Computed values

According to HSE06 on r2SCAN geometries, a Ga atom (bonded to 5 O; 3.16 Å from the defect) at interstitial H (charge +1; as a hydroxyl; nearest metals Zn at 2.3 Å, Zn at 2.4 Å, Zn at 2.4 Å, In at 2.5 Å and Zn at 2.6 Å) in amorphous In-Ga-Zn oxide (In:Ga:Zn = 1:1:4) (remark: such values missed their lab check; a learned potential made the glass; includes a lasting rearrangement of the glass; the sign means little, as η is near 1) has a quadrupole coupling C_Q of ⁷¹Ga of -18.1 MHz.

According to r²SCAN, the symmetric Σ17 (530)[001] tilt boundary in bcc Mo with Ru atoms at the interface (substitutional at Mo site, 3.46 solute atoms/nm²) (remark: the solute changed the boundary's structure) has a shortest Ru-Mo distance of 2.45 Å, a Bader charge of the Ru solute of -0.85 e and an expansion normal to the boundary, relative to the clean one of -0.06 Å.